Simulation summary

bare Si(100), with buckled dimers (p(2×2)), N atom (in C9H17HfN2; bonded to 2 C and Hf, and to Si of the surface) of the adsorbed product of the step HfCp(NMe2)3 → Hf(C5H5)(NMe2)2* + NMe2*, coverage 0.85 per nm²
functional: HSE06 ΔSCF on r2SCAN+rVV10 geometries
remark: its lab check passed, but had no case like this; the product may have lower forms
N 1s core-level binding energy (CLBE, from the surface's pre-adsorption vacuum level, aligned to one measured peak): 404.51 eV

α-cristobalite SiO2(101) with 4.9 single silanols per nm², N atom (in C7H19HfN2O; bonded to 2 C and Hf; one of 2 alike) of the adsorbed product of the step O-Hf(NEtMe)3* + MeOH → O-Hf(NEtMe)2(OMe)* + HNEtMe (earlier: Hf(NEtMe)4 binds at O-H and loses NEtMe as HNEtMe), coverage 0.61 per nm²
functional: PBEsol ΔSCF on r2SCAN+rVV10 geometries
remark: its lab check passed, but had no case like this; the product may have lower forms
N 1s core-level binding energy (CLBE, from the surface's pre-adsorption vacuum level, aligned to one measured peak): 402.80 eV

pristine β-Si<sub>3</sub>N<sub>4</sub>(0001), surface N atom (bonded to 2 Si, and to Al of the adsorbate; 0.4 Å below the adsorbate-free surface's top heavy atom; one of 3 alike) beside reacted AlCl3 (split into Al (on N) and 3 × Cl (on Si)), surface coverage 0.67 nm⁻²
functional: HSE06 ΔSCF on r2SCAN+rVV10 geometries
remark: its lab check passed, but had no case like this; the surface is metastable, as it has a lower form; other products may be lower
N 1s core-level binding energy (CLBE, from the surface's pre-adsorption vacuum level, aligned to one measured peak): 402.52 eV
XPS chemical shift of N 1s from the substrate component: -0.13 eV

AlN(10-10) surface with every topmost Al capped by one NH<sub>2</sub> and every topmost N by one H, surface N atom (bonded to 2 H and Al, and to Al of the adsorbate; donating 2 H bonds to N; level with the adsorbate-free surface's top heavy atom; one of 2 alike) beside the adsorbed product of the step N-H* + AlBr3 → N-AlBr2* + HBr, surface coverage 1.08 nm⁻²
functional: PBEsol ΔSCF on r2SCAN+rVV10 geometries
remark: its lab check passed, but had no case like this; the product may have lower forms
N 1s core-level binding energy (CLBE, from the surface's pre-adsorption vacuum level, aligned to one measured peak): 402.32 eV
XPS chemical shift of N 1s from the substrate component: 1.38 eV

p(2×2)-O/Ir(111) (0.25 ML, fcc hollow), N atom (bonded to 2 H, and to 2 Ir of the surface) of intact adsorbed NH2, surface coverage 0.98 nm⁻²
functional: r2SCAN ΔSCF on r2SCAN+rVV10 geometries
binding energy E<sub>b</sub> of the nitrogen 1s level with respect to the Fermi energy after calibration to one experimental line: 398.39 eV

bare W(110), N atom (in C4H12N2Sn; bonded to 2 C and Sn) of reacted Sn(NMe2)4 (split into C4H12N2Sn (on W) and 2 × C2H6N (on W)), coverage 0.88 per nm²
functional: RPBE ΔSCF on r2SCAN+rVV10 geometries
remark: its lab check passed, but had no case like this; other products may be lower; the hole is probably overscreened in this small cell; a charge-transfer final state, so the main line may lie higher
binding energy E<sub>b</sub> of the nitrogen 1s level with respect to the Fermi energy after calibration to one experimental line: 397.92 eV

bare TiN (100) substrate, surface N atom (bonded to 5 Ti, and to Co of the adsorbate; 0.1 Å below the adsorbate-free surface's top heavy atom) beside intact adsorbed CoCp(CO)2, surface coverage 0.86 nm⁻²
functional: PBEsol ΔSCF on r2SCAN+rVV10 geometries
remark: its lab check passed, but had no case like this; partly dissociated, with a bond stretched by over 18%
binding energy E<sub>b</sub> of the nitrogen 1s level with respect to the Fermi energy after calibration to one experimental line: 397.57 eV
XPS chemical shift of N 1s from the substrate component: 0.13 eV

TiN(001)/m-HfO<sub>2</sub>(010)/TiN(001) stack with 3.7 extra O atoms per nm², N atom (bonded to 4 Ti at 1.94 to 2.32 Å and 1 La at 2.34 Å; bonded to the added La; in the electrode's outer plane) at La on Ti's site (0.5 Å outside the electrode's outer plane) in a stack
functional: r2SCAN ΔSCF
remark: atoms' shifts narrowly missed their lab check; one small model of the interface
binding energy of the nitrogen 1s core level from the Fermi energy, calibrated using one experimental line: 396.07 eV
N 1s core-electron binding energy (CEBE) minus its mean inside the electrode without the defect: -1.09 eV

TiN(111)/orthorhombic Hf<sub>0.5</sub>Zr<sub>0.5</sub>O<sub>2</sub>/TiN(111) stack, mean line of the regular N atoms inside the electrode in a stack
functional: r2SCAN ΔSCF
remark: one small model of the interface
binding energy of the nitrogen 1s core level from the Fermi energy, calibrated using one experimental line: 397.06 eV

bare Cu(111), N atom (bonded to 2 C, and to Cu of the surface) of intact adsorbed imidazole, coverage 1.14 per nm²
functional: r2SCAN ΔSCF on r2SCAN+rVV10 geometries
remark: its lab check passed, but had no case like this; the hole is probably overscreened in this small cell
binding energy E<sub>b</sub> of the nitrogen 1s level with respect to the Fermi energy after calibration to one experimental line: 399.71 eV

Ru(0001) fully covered with fcc-site H, N atom (in C6H19N2Si, which has no bond to the surface; bonded to 2 C and Si) of reacted SiMe2(NMe2)2 (turned into C6H19N2Si (with H from the slab, with no bond to the surface)), surface coverage 0.99 nm⁻²
functional: PBEsol ΔSCF on r2SCAN+rVV10 geometries
remark: its lab check passed, but had no case like this; other products may be lower; the hole is probably overscreened in this small cell; a charge-transfer final state, so the main line may lie higher
binding energy E<sub>b</sub> of the nitrogen 1s level with respect to the Fermi energy after calibration to one experimental line: 400.39 eV

bare GaN (10-10) substrate, surface N atom (bonded to 4 Ga; 0.9 Å below the surface's top heavy atom; one of 6 alike)
functional: r2SCAN ΔSCF on r2SCAN+rVV10 geometries
remark: its lab check passed, but had no case like this
N 1s CEBE (vs. vacuum, calibrated to one measured line): 402.21 eV
XPS chemical shift of N 1s from the substrate component: 0.42 eV
initial-state contribution to the substrate-referenced nitrogen 1s binding-energy shift: 0.37 eV
relaxation contribution to the N 1s chemical shift with respect to the substrate peak: 0.05 eV

adsorbate-free Rh (111) facet, N atom (bonded to H and 2 C, and to Rh of the surface) of intact adsorbed HNMe2, surface coverage 1.01 nm⁻²
functional: r2SCAN ΔSCF on r2SCAN+rVV10 geometries
remark: its lab check passed, but had no case like this
binding energy E<sub>b</sub> of the nitrogen 1s level with respect to the Fermi energy after calibration to one experimental line: 399.92 eV

surface-hydroxylated m-HfO<sub>2</sub>(001) (7.6 OH_br/nm²), N atom (in C6H17HfN2O; bonded to 2 C and Hf; one of 2 alike) of the adsorbed product of the step O-Hf(NEtMe)3* + H2O → O-Hf(NEtMe)2(OH)* + HNEtMe (earlier: Hf(NEtMe)4 binds at O-H and loses NEtMe as HNEtMe), surface coverage 0.95 nm⁻²
functional: r2SCAN ΔSCF on r2SCAN+rVV10 geometries
remark: its lab check passed, but had no case like this; the product may have lower forms
N 1s core-level binding energy (CLBE, from the surface's pre-adsorption vacuum level, aligned to one measured peak): 402.26 eV

clean Si-Co-Si trilayer-terminated CoSi<sub>2</sub>(111), N atom (bonded to 2 C and Ta; N-C 1.46 Å, N-Ta 2.04 Å; one of 3 alike) of intact adsorbed Ta(NMe2)5, surface coverage 0.91 nm⁻²
functional: RPBE ΔSCF on r2SCAN+rVV10 geometries
remark: its lab check passed, but had no case like this; at best metastable, as a reacted form is lower; the hole is probably overscreened in this small cell
binding energy E<sub>b</sub> of the nitrogen 1s level with respect to the Fermi energy after calibration to one experimental line: 398.20 eV

gaseous trisilylamine (SiH3(NSi2H6)), N atom (bonded to 3 Si), isolated gas-phase molecule
functional: HSE06 ΔSCF on r2SCAN+rVV10 geometries
N 1s CEBE (vs. vacuum, calibrated to one measured line): 403.87 eV
ΔE<sub>B</sub>(N 1s) relative to N bound to 3 H in NH<sub>3</sub>(g): -1.65 eV

all-amorphous HfO<sub>2</sub>-on-InGa<sub>3</sub>Zn<sub>2</sub>O<sub>8</sub> stack, added N atom (bonded to 1 O at 1.49 Å, 2 Ga at 1.97 Å and 1 In at 2.31 Å; 6.7 Å into the amorphous InGa3Zn2O8 from the interface) at an O vacancy with added N (charge +1; 6.7 Å into the amorphous InGa3Zn2O8 from the interface) in a stack
functional: HSE06 ΔSCF
remark: atoms' shifts narrowly missed their lab check; one small model of the interface; includes a wider rearrangement of the stack
N 1s peak position (binding energy, amorphous InGa<sub>3</sub>Zn<sub>2</sub>O<sub>8</sub> VBM at zero, calibrated to one experimental peak): 397.03 eV

surface-hydroxylated m-ZrO<sub>2</sub>(-111) (4.5 OH_br/nm²), N atom (in C4H13N2OZr; bonded to 2 C and Zr, and to Zr of the surface) of the adsorbed product of the step O-Zr(NMe2)3* + H2O → O-Zr(NMe2)2(OH)* + HNMe2 (earlier: Zr(NMe2)4 binds at O-H and loses NMe2 as HNMe2), surface coverage 0.75 nm⁻²
functional: r2SCAN ΔSCF on r2SCAN+rVV10 geometries
remark: its lab check passed, but had no case like this; the product may have lower forms
N 1s core-level binding energy (CLBE, from the surface's pre-adsorption vacuum level, aligned to one measured peak): 402.60 eV

SiO<sub>2</sub>/Al<sub>0.25</sub>Ga<sub>0.75</sub>N system (polar Al<sub>0.25</sub>Ga<sub>0.75</sub>N orientations), mean line of the regular N atoms inside the Al0.25Ga0.75N in a stack
functional: r2SCAN ΔSCF on HSE06 geometries
remark: one small model of the interface
N 1s core-level energy below the Al<sub>0.25</sub>Ga<sub>0.75</sub>N valence band maximum, with one-point calibration to experiment: 395.46 eV

a-Al<sub>2</sub>O<sub>3</sub> (7.2 OH/nm²), N atom (bonded to 2 C and Si, and to Al of the surface) of intact adsorbed SiH2(NMe2)2, surface coverage 0.90 nm⁻²
functional: HSE06 ΔSCF on r2SCAN+rVV10 geometries
remark: its lab check passed, but had no case like this; one small patch, and a learned potential made the glass; the surface is metastable, as it has a lower form
N 1s core-level binding energy (CLBE, from the surface's pre-adsorption vacuum level, aligned to one measured peak): 404.89 eV

bare RuAl (110) substrate, N atom (bonded to 2 C and Zr; N-C 1.45 Å, N-Zr 2.12 Å) of intact adsorbed Zr(NMe2)4, surface coverage 1.00 nm⁻²
functional: PBEsol ΔSCF on r2SCAN+rVV10 geometries
remark: its lab check passed, but had no case like this; the hole is probably overscreened in this small cell; a charge-transfer final state, so the main line may lie higher
binding energy E<sub>b</sub> of the nitrogen 1s level with respect to the Fermi energy after calibration to one experimental line: 397.88 eV

TiN(001)/a-SiO<sub>2</sub>/TiN(001) stack with 1.7 extra O atoms per nm², mean line of the regular N atoms inside the electrode in a stack
functional: LAK ΔSCF on r2SCAN geometries
remark: one small model of the interface
binding energy of the nitrogen 1s core level from the Fermi energy, calibrated using one experimental line: 397.17 eV

bare a-InGaZnO<sub>4</sub>, N atom (in C2H6N; bonded to 2 C, and to Ga of the surface) of reacted Ti(NMe2)4 (split into C6H18N3Ti (on O and Zn) and C2H6N (on Ga)), surface coverage 0.86 nm⁻²
functional: r2SCAN ΔSCF on r2SCAN+rVV10 geometries
remark: its lab check passed, but had no case like this; one small patch, and a learned potential made the glass; other products may be lower
N 1s core-level binding energy (CLBE, from the surface's pre-adsorption vacuum level, aligned to one measured peak): 403.68 eV

metal-insulator-metal stack (amorphous HfO<sub>2</sub>, TaN(001) electrodes), N atom (bonded to 1 Hf at 2.08 Å and 4 Ta at 2.13 to 2.27 Å; 0.7 Å outside the electrode's outer plane) in a stack
functional: PBEsol ΔSCF on r2SCAN geometries
remark: atoms' shifts narrowly missed their lab check; one small model of the interface
binding energy of the nitrogen 1s core level from the Fermi energy, calibrated using one experimental line: 397.51 eV
E<sub>B</sub>(N 1s) − mean E<sub>B</sub>(N 1s, electrode interior): -0.65 eV
initial-state ΔBE(N 1s) vs. mean line in the electrode interior: -0.86 eV
final-state contribution to the N 1s core-level shift relative to the mean line inside the electrode: 0.21 eV

all-amorphous HfO<sub>2</sub>-on-In<sub>2</sub>O<sub>3</sub> stack, added N atom (bonded to 2 O at 1.40 Å and 1 Hf at 2.05 Å; 0.8 Å into the amorphous In2O3 from the interface) at an O vacancy with added NH (charge +4; 1.3 Å into the amorphous In2O3 from the interface) in a stack
functional: r2SCAN ΔSCF on HSE06 geometries
remark: atoms' shifts narrowly missed their lab check; one small model of the interface; includes a wider rearrangement of the stack; atoms move off their sites; the passivant doesn't stay bonded at the defect
N 1s peak position (binding energy, amorphous In<sub>2</sub>O<sub>3</sub> VBM at zero, calibrated to one experimental peak): 398.95 eV